monoclinic AuTlI2Br2 [No. 15]
functional: rVV10
volume: 36.3 A^3/atom

rhombohedral Pb3CdSnS5 [No. 160]
functional: PBEsol
volume: 24.0 A^3/atom